Computed values

Calculations on *CH$_{3}$OH → *CH$_{3}$O + *H on CO*-precovered Rh(211), 9.4 CO* nm⁻² (simulation cell of 1.07 nm² in the surface plane) with RPBE//rev-vdW-DF2 (remark: the layer rearranges into a higher form than its reference, and a lower one may exist; the reactant is unbound in this method, so this means little) yield an activation barrier from the adsorbed reactant of 1.02 eV.

Calculations on a C atom (in C2F3O2; bonded to 2 O and C) of the adsorbed product of the step OH* + CF3COOH → O2CCF3* + H2O on hydroxylated bixbyite In2O3(111), with 3.4 bridging OH per nm² (coverage 0.56 per nm²) with HSE06 ΔSCF on r2SCAN+rVV10 geometries (remark: its lab check passed, but had no case like this; the product may have lower forms; less sure, as electrons probably drifted into a level that the hole pulls down) yield a core-level C 1s binding energy (from the vacuum level of the adsorbate-free surface, calibrated to one measured line) of 293.79 eV.

Calculations on SiH$_{2}$CH$_{3}$ on the Si-terminated TiSi$_{2}$(111) slab (Strukturbericht C54, initial Br adatom density 8.8 per nm²) (simulation cell of 1.36 nm² in the surface plane) with rev-vdW-DF2 (remark: the surface itself rearranges; the layer rearranges into a higher form than its reference, and a lower one may exist; an adsorbed state may be short-lived; the layer has a lower arrangement that the search missed; the search may have missed a lower arrangement of the layer; may include a further rebuilding of the surface; the layer is metastable) yield a net Bader charge on the adsorbate of 0.28 e, a work function change on adsorption of -0.23 eV and a highest harmonic wavenumber of the adsorbate of 3043 cm-1.

Calculations on a missing N atom (VN) in h-boron nitride (net spin moment: 1 μB for charge 0, 0 μB for charge -1) with r2SCAN (remark: such values missed their lab check) yield an emission width at 0 K (hole capture at charge -1) of 0.53 eV.

Calculations on the gas-phase dissociative ionization e⁻ + ZnMe(SiCl3) → Zn(SiCl3) + CH3⁺ + 2 e⁻ with CCSD(T)//ωB97X-D3(BJ) (remark: not checked against measurements) yield a thermochemical threshold energy at 0 K of 12.93 eV.

With r2SCAN+rVV10, we obtain for a C atom (in CH3; bonded to 3 H, and to In of the surface) of the adsorbed product of the step AlMe3 → AlMe2* + Me* on bare InP(110) (coverage 0.68 per nm²) (remark: the product may have lower forms) a bond length C-H of 1.09 Å, a bond length C-In (to the surface) of 2.17 Å and a height above the adsorbate-free surface's top heavy atom of 1.8 Å.

Calculations on an O atom (bonded to 2 Si at 1.60 to 1.66 Å with an angle of 134°; 3.4 Å from the defect's centre; 1.5 Å into the amorphous SiO2 from the interface) at a Ge dangling bond (backed by two Ge and one Si) (charge -1; 0.3 Å into the Si0.25Ge0.75 from the interface) in a stack of SiO$_{2}$ on the (001) surface of relaxed Si$_{0.25}$Ge$_{0.75}$ with r2SCAN ΔSCF on HSE06 geometries (remark: atoms' shifts narrowly missed their lab check; one small model of the interface; the alloy is an ordered stand-in) yield a core-level O 1s binding-energy shift (relative to the same atom without the defect) of -0.73 eV.

Calculations on the reaction MoCp2* + H* → Mo(Cp)* + CpH* on Si-terminated hexagonal MoSi2(10-11) with optB88-vdW//rev-vdW-DF2 (remark: the same calculation in rev-vdW-DF2 missed its lab check; the surface itself rearranges; the path may rise further; only an estimate, as no saddle converged) yield an activation barrier from the separately adsorbed reactants of 1.41 eV.

Calculations on an O atom (bonded to 3 In and 1 Zn; 2.72 Å from the defect) at interstitial H (charge -1; as H on metal; nearest metals Zn at 1.9 Å, In at 2.0 Å, Zn at 2.1 Å, Zn at 2.8 Å and In at 3.3 Å) in amorphous In-Zn oxide (In:Zn = 2:1) with r2SCAN (remark: such values missed their lab check; a learned potential made the glass; usually not the lowest form at this charge) yield a quadrupole coupling C_Q of ¹⁷O of -2.19 MHz and a field-gradient asymmetry η of 0.73.

With G0W0@ωB97X-D3(BJ)//ωB97X-D3(BJ), we obtain for gaseous SnCl2(NMe2) (name: dichloro(dimethylamido)tin) (remark: not checked against measurements) a binding energy of occupied level 1 (counted from the highest, with levels of like energy grouped) of 8.9 eV, a binding energy of occupied level 2 (counted from the highest, with levels of like energy grouped) of 10.5 eV, a binding energy of occupied level 3 (counted from the highest, with levels of like energy grouped) of 10.8 eV, a binding energy of occupied level 4 (counted from the highest, with levels of like energy grouped) of 10.8 eV, a binding energy of occupied level 5 (counted from the highest, with levels of like energy grouped) of 11.2 eV and a binding energy of occupied level 6 (counted from the highest, with levels of like energy grouped) of 11.3 eV.

With HSE06, we obtain for the N-N pair (NO–NO) in quartz-type germanium oxide (charge +1, spin 1/2, about C1 symmetry, nucleus: Ge with 3 O at 1.72 to 1.74 Å and 1 N at 1.95 Å, 1.95 Å from the atom with the most spin) a quadrupole coupling eQVzz/h of ⁷³Ge of -47.4 MHz, a field-gradient asymmetry η of 0.56, a net spin on the atom (in its Voronoi cell) of 0.000 electrons, a net s spin on the atom (in its PAW sphere) of -0.003 electrons, a net p spin on the atom (in its PAW sphere) of -0.006 electrons and a net d spin on the atom (in its PAW sphere) of 0.003 electrons.

Calculations on an In atom (with a share of the trapped electrons; neighbours O at 2.14, 2.23, 2.42 and 2.47 Å; nearest metal Zn at 2.71 Å; 4.24 Å from the defect) at interstitial H (charge -1; as a hydroxyl; nearest metals Ga at 2.4 Å, Zn at 2.5 Å, Ga at 2.8 Å, In at 2.8 Å and Zn at 3.0 Å) in amorphous In-Ga-Zn-O (In:Ga:Zn = 1:4:1) with HSE06 ΔSCF on r2SCAN geometries (remark: not checked against measurements; a learned potential made the glass; metals trap two of the electrons, and in HSE06 such forms are almost never as stable as charge +1; without the cell's charged background, about 0.2 eV higher per unit of positive charge) yield a core-level In 3d binding-energy shift (relative to its element's mean in the defect-free film) of -0.76 eV.

Calculations on bulk AlSb (F-43m) in which 3.12% of the aluminum sites are occupied by beryllium (impurity density 5.4×10²⁰ cm⁻³) (ordered neutral dopants, r2SCAN+rVV10 lattice parameters of the pristine host, spin-orbit coupling neglected) with LAK on r2SCAN geometries (remark: not checked against measurements) yield a Fermi level below the valence band edge of 0.179 eV and a Fermi level below the conduction band edge of 1.802 eV.

With r2SCAN, we obtain for a Zn atom (bonded to 4 O; 3.36 Å from the defect) at an O vacancy (charge +2; the missing O was bonded to 2 Ga and 2 Zn; nearest metals Zn at 2.1 Å, Ga at 2.2 Å, Ga at 2.5 Å, Zn at 2.6 Å and Zn at 3.1 Å) in amorphous Ga-Zn oxide (Ga:Zn = 1:2) (remark: not checked against measurements; a learned potential made the glass; includes a lasting rearrangement of the glass; without the cell's charged background, about 0.2 eV higher per unit of positive charge; with the core hole its sign may differ) an initial-state Zn 1s binding-energy shift (relative to its element's mean in the defect-free film) of 0.04 eV and an initial-state Zn 1s binding-energy shift (relative to the same atom without the defect) of 0.03 eV.

Calculations on a shorted capacitor of polar (Pca21) Hf0.5Zr0.5O2 (001) between Ti-ended TiN(111) electrodes (8 cation planes thick, ordered alloy, rock-salt TiN strained to fit the film, abrupt single-domain model, polarization counted from cubic fluorite, with Pt in place of the metal of the electrode's first plane at its top interface, at the bottom electrode) with PBEsol with a finer k-mesh on r2SCAN+rVV10 geometries (remark: the same calculation in r2SCAN+rVV10 missed its lab check; an electrode reconstructed; includes any change in the interface's bonding) yield a change in the electron barrier on polarization switching (pointing away from the electrode minus toward it) of 0.49 eV.

Calculations on a Zn atom (bonded to 5 O; to 4 O without the defect; 3.82 Å from the defect) at an O vacancy holding one H (charge -1; as H on metal; the missing O was bonded to 2 In and 2 Zn; nearest metals Zn at 1.8 Å, Zn at 2.0 Å, In at 2.1 Å, In at 2.6 Å and Zn at 3.8 Å) in amorphous form of InGaZnO$_{4}$ with LAK on r2SCAN geometries (remark: such values missed their lab check; a learned potential made the glass; it may ionize in a larger cell; metals trap two of the electrons, and in HSE06 such forms are almost never as stable as charge +1) yield a quadrupole coupling C_Q of ⁶⁷Zn of -14.1 MHz.

With r2SCAN, we obtain for amorphous aluminum tin zinc oxide (Al:Sn:Zn = 1:2:4 in atomic ratio) with interstitial hydrogen (-1 charge state, OH with O bonded to Zn×2 (2.03/2.07 Å) and Sn (2.22 Å), d(H···O) = 1.72 Å to the next O) (remark: a learned potential made the glass; this method's wavenumbers just missed their lab check) a harmonic O-H stretch wavenumber of 3048 cm-1, a O-H bond length of 1.000 Å and a Bader charge of H of 0.64 e.

With r2SCAN+rVV10, we obtain for HfS2 (P-3m1) with Nb on 4.17% of the Hf sites (6.2×10²⁰ cm⁻³) (bulk layered crystal, periodic array of neutral dopants, at the undoped r2SCAN+rVV10 lattice, site symmetry 2/m) (remark: not checked against measurements; another form is close in energy, and other methods may prefer it) a mean nearest-neighbor distance of Nb of 2.512 Å, a shortest nearest-neighbor distance of Nb of 2.478 Å, a longest nearest-neighbor distance of Nb of 2.529 Å, a displacement of Nb from the lattice site of 0.00 Å, a magnetic moment per dopant of 1 μB and a mean nearest-neighbor distance of the replaced atom in the undoped host of 2.539 Å.

Calculations on F on O's site next to Zr on Hf's site in monoclinic HfO2 (P21/c) (charge 0, spin 1/2, on the O site with 3 Hf at a mean 2.08 Å, about C1 symmetry, nucleus: Hf with 7 O at 2.04 to 2.25 Å, 5.79 Å from the atom with the most spin) with DD-PBE0 on HSE06 geometries yield a net spin on the atom (in its Voronoi cell) of 0.003 electrons.

With rev-vdW-DF2, we obtain for a parallel bilayer of WGe2N4 midway between AbBcBbA BcCaCcB and AbBcBbA CaAbAaC stacking (sites lettered from the bottom, anions in capitals) (remark: not checked against measurements) an energy relative to AbBcBbA BcCaCcB stacking of 14.29 meV per unit cell and an interlayer spacing between the facing atomic planes of 2.992 Å.

Calculations on the recoil ejection of O from the surface of rearranged bare m-ZrO$_{2}$ (001) (topmost O, bonded to 2 Zr atoms of the slab, initial velocity along the outward normal, 1.07 nm² supercell, T = 0 K) with r2SCAN molecular dynamics (remark: not checked against measurements) yield an outward kinetic energy left to the O once it has escaped (estimated after a recoil of 10.22 eV) of 0.30 eV and an outward kinetic energy left to the O once it has escaped (estimated after a recoil of 13.41 eV) of 3.68 eV.

Calculations on gaseous BMe3(OMe2) (name: (dimethyl ether)trimethylboron) with binary-encounter-Bethe (BEB) theory on G0W0 levels//ωB97X-D3(BJ) (remark: not checked against measurements) yield an electron energy at the peak of the ionization cross section of 74 eV.

Calculations on a native C interstitial (C$_{i}$) in β-carborundum (3C polytype, charge +2, D2d symmetry, local vibrational mode: the highest of 2, mainly a stretch of C-C) with RPBE at r2SCAN's lattice yield a harmonic wavenumber of 1706 cm-1.

With r2SCAN+rVV10, we obtain for initially bare NbN(100), after replacing 7.7 N per nm² by 3 F each (0.78 nm² cell) (remark: a rebuilt layer, which a real surface needn't reach; from a provisional projection; r2SCAN+rVV10's magnetism here may be an artefact; the slab may be too thin) a mean F-Nb ICOHP (added F bonded to 2 Nb) of -3.35 eV and a mean F-Nb bond order ICOBI (added F bonded to 2 Nb) of 0.38.